Computed values

## InF3 (space group R-3m)
PET-MAD-S 1.6 (machine-learned potential) results
shear modulus (Hill average): 36.91 GPa
Young's modulus (Hill average): 98.56 GPa
Poisson's ratio (Hill average): 0.335
longitudinal speed of sound in a polycrystal: 6.067 km/s
transverse speed of sound in a polycrystal: 3.021 km/s
elastic Debye temperature: 387.7 K

## InAuPdSn (space group P3m1)
PET-MAD-S 1.6 (machine-learned potential) results
shear modulus (Hill average): 23.59 GPa
Young's modulus (Hill average): 65.06 GPa
elastic constant C11: 113.6 GPa
elastic constant C12: 96.47 GPa
elastic constant C13: 56.92 GPa
elastic constant C33: 157.3 GPa

## Bi₄AsTeSe₃Br (space group Cm)
PET-OMat-S+D3(BJ) (machine-learned potential) results
shear modulus (Hill average): 15.60 GPa
Young's modulus (Hill average): 39.49 GPa
highest zone-centre vibration of the computed cell: 172.4 cm⁻¹
energy of mixing from Bi4AsTe4Br and Bi4AsSe4Br in the C2/m structure: 3.525 meV/atom

## CdMn3Te4 (space group P-3m1)
PET-OMat-S (machine-learned potential) results
remark: not the ground state
shear modulus (Hill average): 11.91 GPa
Young's modulus (Hill average): 32.30 GPa
elastic constant C11: 57.67 GPa
elastic constant C12: 23.37 GPa
elastic constant C13: 30.77 GPa
elastic constant C33: 50.21 GPa

## In4AlAs5 (space group Cm)
PET-OMat-S (machine-learned potential) results
shear modulus (Hill average): 27.77 GPa
Young's modulus (Hill average): 70.57 GPa
Poisson's ratio (Hill average): 0.271
Vickers hardness (empirical estimate): 4.193 GPa
longitudinal speed of sound in a polycrystal: 4.180 km/s
transverse speed of sound in a polycrystal: 2.343 km/s

## B₄P₃N (space group Cm)
MACE-MPA-0 (machine-learned potential) results
shear modulus (Hill average): 93.38 GPa
Young's modulus (Hill average): 236.4 GPa
highest zone-centre vibration of the computed cell: 567.7 cm⁻¹
energy of mixing from BN and BP in the P63mc structure: 351.3 meV/atom
Poisson's ratio (Hill average): 0.266
Vickers hardness (empirical estimate): 14.10 GPa

## Ta₃Nb₂VAsP₅ (space group Cm)
MACE-MPA-0 (machine-learned potential) results
shear modulus (Hill average): 119.5 GPa
Young's modulus (Hill average): 299.1 GPa
highest zone-centre vibration of the computed cell: 357.6 cm⁻¹
energy of mixing from Ta3Nb3AsP5 and Ta3V3AsP5 in the Cm structure: -4.397 meV/atom

## ordered In₀.₅Ga₀.₅P₀.₂₅Sb₀.₂₅As₀.₅ (space group C2)
PET-MAD-S 1.6+D3(BJ) (machine-learned potential) results
shear modulus (Hill average): 32.54 GPa
Young's modulus (Hill average): 82.55 GPa
highest zone-centre vibration of the computed cell: 337.9 cm⁻¹
energy of mixing from In2Ga2PAs3 and In2Ga2PSb3 in the C2 structure: 8.048 meV/atom
Poisson's ratio (Hill average): 0.268
Vickers hardness (empirical estimate): 4.914 GPa

## ordered Mg₀.₅Zn₀.₅Ga₂O₄ (space group F-43m)
GFN1-xTB (tight binding) results
shear modulus (Hill average): 37.75 GPa
Young's modulus (Hill average): 100.2 GPa
highest zone-centre vibration of the computed cell: 522.5 cm⁻¹
energy of mixing from ZnGa2O4 and MgGa2O4 in the Fd-3m structure: -6.128 meV/atom
Poisson's ratio (Hill average): 0.327
longitudinal speed of sound in a polycrystal: 5.312 km/s

## Nb₂W₂Mo (space group I4/mmm)
SevenNet-0 (machine-learned potential) results
shear modulus (Hill average): 33.32 GPa
Young's modulus (Hill average): 95.60 GPa
elastic constant C11: 298.4 GPa
elastic constant C12: 229.9 GPa
elastic constant C13: 213.8 GPa
elastic constant C33: 290.5 GPa

## GaAl₅P₅As (space group Cm)
DFT-PBE results
shear modulus (Hill average): 46.39 GPa
Young's modulus (Hill average): 116.4 GPa

## In3PAs2 (space group C2221)
DFT-PBEsol results
shear modulus (Hill average): 28.11 GPa
Young's modulus (Hill average): 72.90 GPa
Poisson's ratio (Hill average): 0.296
Vickers hardness (empirical estimate): 4.245 GPa
longitudinal speed of sound in a polycrystal: 4.257 km/s
transverse speed of sound in a polycrystal: 2.290 km/s

## Zr2Sn2S7Se (space group P3m1)
PET-OMat-S+D3(BJ) (machine-learned potential) results
shear modulus (Hill average): 23.54 GPa
Young's modulus (Hill average): 58.59 GPa
elastic constant C11: 128.9 GPa
elastic constant C12: 33.33 GPa
elastic constant C13: 10.47 GPa
elastic constant C33: 40.02 GPa

## Ta₂W₂CN₃ (space group P3m1)
MACE-MPA-0 (machine-learned potential) results
shear modulus (Hill average): 124.3 GPa
Young's modulus (Hill average): 333.5 GPa
elastic constant C11: 548.4 GPa
elastic constant C12: 256.2 GPa
elastic constant C13: 227.7 GPa
elastic constant C33: 633.7 GPa

## BiSb₃Se₂Te₄ (space group Cm)
PET-OMat-S (machine-learned potential) results
shear modulus (Hill average): 8.70 GPa
Young's modulus (Hill average): 21.19 GPa

## CdHg2ZnS4 (space group Amm2)
DFT-PBEsol results
shear modulus (Hill average): 19.32 GPa
Young's modulus (Hill average): 52.65 GPa
highest zone-centre vibration of the computed cell: 305.9 cm⁻¹
energy of mixing from Cd3ZnS4 and Hg3ZnS4 in the Amm2 structure: -0.203 meV/atom
Poisson's ratio (Hill average): 0.363
longitudinal speed of sound in a polycrystal: 3.802 km/s

## ordered Na₀.₅Li₀.₅TaO₃ (space group R3)
SevenNet-l3i5 (machine-learned potential) results
shear modulus (Hill average): 65.18 GPa
Young's modulus (Hill average): 161.7 GPa
elastic constant C11: 194.2 GPa
elastic constant C12: 45.56 GPa
elastic constant C13: 63.46 GPa
elastic constant C33: 204.2 GPa

## Cd₆SeSTe₄ (space group Cm)
PET-OMat-S (machine-learned potential) results
shear modulus (Hill average): 13.99 GPa
Young's modulus (Hill average): 37.38 GPa
highest zone-centre vibration of the computed cell: 234.1 cm⁻¹
energy of mixing from Cd3STe2 and Cd3SeTe2 in the Cm structure: 0.135 meV/atom
Poisson's ratio (Hill average): 0.336
longitudinal speed of sound in a polycrystal: 3.249 km/s

## ordered BiSbSe₀.₅Te₂.₅ (space group C2/m)
PET-MAD-S 1.6+D3(BJ) (machine-learned potential) results
shear modulus (Hill average): 16.21 GPa
Young's modulus (Hill average): 40.99 GPa
Poisson's ratio (Hill average): 0.264

## CoCuAl (space group F-43m)
SevenNet-l3i5 (machine-learned potential) results
shear modulus (Hill average): 17.42 GPa
Young's modulus (Hill average): 50.14 GPa
elastic constant C11: 146.4 GPa
elastic constant C12: 132.4 GPa
elastic constant C44: 31.54 GPa
Poisson's ratio (Hill average): 0.439

## ordered In₀.₆Al₀.₄P (space group R3m)
PET-OMat-S (machine-learned potential) results
shear modulus (Hill average): 36.33 GPa
Young's modulus (Hill average): 92.27 GPa
elastic constant C11: 120.4 GPa
elastic constant C12: 42.48 GPa
elastic constant C13: 35.24 GPa
elastic constant C33: 134.9 GPa

## ordered Hf₀.₈Zr₀.₂S₂ (space group C2/m)
SevenNet-0+D3(BJ) (machine-learned potential) results
shear modulus (Hill average): 24.97 GPa
Young's modulus (Hill average): 63.29 GPa
Poisson's ratio (Hill average): 0.267

## ordered CdS₀.₁₂₅Se₀.₁₂₅Te₀.₇₅ (space group Pmm2)
MACE-MPA-0+D3(BJ) (machine-learned potential) results
shear modulus (Hill average): 11.80 GPa
Young's modulus (Hill average): 32.35 GPa
Poisson's ratio (Hill average): 0.371
longitudinal speed of sound in a polycrystal: 3.204 km/s
transverse speed of sound in a polycrystal: 1.449 km/s
elastic Debye temperature: 152.0 K

## L10 NiPd (space group P4/mmm)
PET-OMat-S (machine-learned potential) results
shear modulus (Hill average): 65.63 GPa
Young's modulus (Hill average): 175.0 GPa
elastic constant C11: 266.7 GPa
elastic constant C12: 106.9 GPa
elastic constant C13: 154.6 GPa
elastic constant C33: 211.5 GPa

## ordered Zn₀.₇₅Cd₀.₂₅O (space group P-43m)
MACE-MPA-0+D3(BJ) (machine-learned potential) results
shear modulus (Hill average): 30.90 GPa
Young's modulus (Hill average): 85.53 GPa
highest zone-centre vibration of the computed cell: 501.7 cm⁻¹
energy of mixing from ZnO and CdO in the F-43m structure: 16.69 meV/atom

## ordered In₀.₅Ga₀.₅AlO₃ (space group R3)
SevenNet-l3i5+D3(BJ) (machine-learned potential) results
shear modulus (Hill average): 103.7 GPa
Young's modulus (Hill average): 265.2 GPa
highest zone-centre vibration of the computed cell: 698.8 cm⁻¹
energy of mixing from GaAlO3 and InAlO3 in the R3c structure: 16.11 meV/atom
Poisson's ratio (Hill average): 0.279
longitudinal speed of sound in a polycrystal: 7.734 km/s

## Hf₂RuNi (space group P4/mmm)
MACE-MPA-0 (machine-learned potential) results
shear modulus (Hill average): 49.86 GPa
Young's modulus (Hill average): 135.1 GPa
elastic constant C11: 247.9 GPa
elastic constant C12: 116.0 GPa
elastic constant C13: 123.0 GPa
elastic constant C33: 189.0 GPa

## cadmium(II) oxide (CdO) (space group Fm-3m)
PBE+D3 results
shear modulus (Hill average): 43.51 GPa
Young's modulus (Hill average): 116.8 GPa
elastic constant C11: 181.5 GPa
elastic constant C12: 95.03 GPa
elastic constant C44: 43.69 GPa
Poisson's ratio (Hill average): 0.343

## IrCu (space group P-6m2)
MACE-MPA-0 (machine-learned potential) results
shear modulus (Hill average): 91.86 GPa
Young's modulus (Hill average): 244.9 GPa
elastic constant C11: 443.7 GPa
elastic constant C12: 234.4 GPa
elastic constant C13: 137.9 GPa
elastic constant C33: 340.3 GPa

## CoPtNi (space group P3m1)
EAM (force field) results
shear modulus (Hill average): 57.78 GPa
Young's modulus (Hill average): 157.2 GPa
elastic constant C11: 288.2 GPa
elastic constant C12: 155.9 GPa
elastic constant C13: 129.4 GPa
elastic constant C33: 280.6 GPa

## CoIrPt₄Ni₂Si₈ (space group Cm)
PET-OMat-S (machine-learned potential) results
shear modulus (Hill average): 77.75 GPa
Young's modulus (Hill average): 204.0 GPa
highest zone-centre vibration of the computed cell: 454.7 cm⁻¹
energy of mixing from IrPt2NiSi4 and CoPt2NiSi4 in the Pm structure: -0.068 meV/atom

## CoNi2Cu2 (space group I4/mmm)
PET-OMat-S (machine-learned potential) results
shear modulus (Hill average): 69.69 GPa
Young's modulus (Hill average): 184.8 GPa
elastic constant C11: 306.1 GPa
elastic constant C12: 84.82 GPa
elastic constant C13: 147.3 GPa
elastic constant C33: 223.0 GPa